Computed values

monoclinic ordered PbSnSe0.5Te1.5 in C2/m, no. 12
functional: LDA
calculated ε(lowest unoccupied) − ε(highest occupied): 0.176 eV